WMo₃C₄ (Pmm2, No. 25) by MACE-MPA-0 (machine-learned potential) → volume 10.3 Å³ per atom